DFT results

1. OH-terminated amorphous InGaZnO4 (6.9 OH nm⁻²), O atom (bonded to H and C, and to Ga of the surface; donating an H bond to O) of intact adsorbed EtOH, coverage 0.86 × 10¹⁴ cm⁻²: HSE06 ΔSCF on r2SCAN+rVV10 geometries (remark: not checked against measurements; one small patch, and a learned potential made the glass; the surface is metastable, as it has a lower form) core-level O 1s binding-energy shift (relative to O bonded to H and C in gaseous EtOH) -1.22 eV